First-principles data

[PBEsol] Sr2H2ClBr [P4mm]: electron effective mass = 0.52 m0
[r2SCAN] monoclinic SnReSe2Te2 [Pm, #6], under an applied pressure of 3 GPa: near-Fermi-level density of states (DOS, window half-width ≈ 0.2 eV) = 0.413 states/eV per atom
[MACE-MPA-0+D3(BJ) (machine-learned potential)] YGaN2 [I41/amd] (remark: without LO-TO splitting): top zone-centre optical mode = 577 cm⁻¹
[PBEsol] orthorhombic Ga3AlAs4 [Pmm2, #25], +2% uniaxial deformation along [100]: cell parameter a = 4.090 angstrom, b-axis length = 8.021 angstrom, c lattice constant = 5.603 angstrom, ρ = 4.840 g/cm^3, mean distance to the closest neighbouring atom = 2.454 angstrom, d_min(As–first shell) = 2.451 angstrom
[PBE] tetragonal SrCaTi2O6 [P4/mmm, #123], under an applied pressure of 2.5 GPa: cell parameter a = 3.893 angstrom, c lattice constant = 7.783 angstrom, ρ = 4.496 g/cm^3, mean distance to the closest neighbouring atom = 2.099 angstrom, d_min(O–first shell) = 1.921 angstrom, longest center-to-vertex distance in the O coordination polyhedron = 1.971 angstrom
[revTPSS] perovskite YCrO3 (remark: not the ground state): harmonic mean of the directional hole effective masses = 2.383 m0, largest single-site spin moment (m_max) = 2.764 μB; vs lab value: ordered moment 2.96 μB (for Cr, 4.2 K)
[PBEsol+D3(BJ)] demicheleite-(Cl) (BiSCl), -3% uniaxial deformation along [010]: harmonic mean of the directional hole effective masses = 0.689 m0
[PBE] NbTiGe2 [Pmmm]: near-Fermi-level density of states (DOS, window half-width ≈ 0.4 eV) = 0.598 states/eV per atom
[PBEsol] L11 NiCu, -1.5% uniaxial deformation along [0001]: average volume per atom = 10.7 A^3/atom
[PBE+D3(BJ)] monoclinic H4MgCdO4 [C2/m, #12]: low-frequency dielectric constant = 8.8
[PBEsol] Y3ScSi6N8O6 [Cm], +1% uniaxial strain along [100]: average volume per atom = 11.5 A^3/atom
[optB88-vdW] PbBr2, atomically thin sheet (remark: doubtful): harmonic mean of the directional hole effective masses = 2.865 m0
[PBEsol] ReSSe, atomically thin sheet, lattice fixed to that of WSSe: near-Fermi-level density of states (DOS, window half-width ≈ 0.2 eV) = 1.101 states/eV per atom
[PBE] cubic Cs2CdHgCl6 [Fm-3m, #225]: ρ = 4.249 g/cm^3, mean distance to the closest neighbouring atom = 2.892 angstrom, cell parameter a = 10.73 angstrom, average Cl-site bond length (2 nearest neighbors) = 2.684 angstrom
[HSE06@PBE] SnZnS2, atomically thin sheet (remark: doubtful): ionisation energy = 6.52 eV
[PBE] trigonal TaTi3Se8 [P-3m1, #164], biaxially strained by +1.2% in the (0001) plane: near-Fermi-level density of states (DOS, window half-width ≈ 0.4 eV) = 0.380 states/eV per atom
[PBE] orthorhombic Fe3Ni3Si2 [Pmmm, #47]: magnetic moment per atom = 0.81 Bohr magnetons per atom
[PET-OMAD-S (machine-learned potential)] BiIn3Se2Te4 [Imm2]: K0 = 47 GPa
[PET-OMAD-S+D3(BJ) (machine-learned potential)] quartz-type GeO2: lowest zone-centre optic mode frequency (negative when imaginary) = 117.7 cm⁻¹
[PBEsol] rhombohedral HfZrCN [R3m, #160]: cell parameter a = 3.241 angstrom, c lattice constant = 15.89 angstrom, ρ = 10.20 g/cm^3, mean distance to the closest neighbouring atom = 2.281 angstrom, d_min(N–first shell) = 2.281 angstrom, longest center-to-vertex distance in the N coordination polyhedron = 2.318 angstrom
[optB88-vdW] AgCu2Sn [Amm2], +0.75% biaxial strain in the (100) plane: near-Fermi-level density of states (DOS, window half-width ≈ 0.2 eV) = 0.276 states/eV per atom, strain energy = 0.624 meV atom⁻¹, ⟨σ∥⟩ (tension positive) = 0.860 GPa
[PBEsol] cubic NaBr [Fm-3m, #225], lattice fixed to that of AgBr: harmonic mean of the directional hole effective masses = 0.832 m0
[r2SCAN+D3(BJ)] monoclinic HfPtTe4 [P2/m, #10], under an applied pressure of 4 GPa: longest center-to-vertex distance in the Te coordination polyhedron = 2.852 angstrom, volumetric strain = -10.02 %
[PBEsol] orthorhombic PbCl2, +0.8% uniaxial deformation along [100]: lowest zone-centre optic mode frequency (negative when imaginary) = 23.04 cm⁻¹, one-third of the trace of the high-frequency dielectric tensor = 5.176, zero-frequency electronic refractive index (directional average) = 2.275; vs lab value: unstrained PbCl2 (Pnma): electronic permittivity 4.5 (square of refractive index); unstrained PbCl2 (cotunnite, Pnma): refractive index 2.217 (at 589 nm, natural mineral)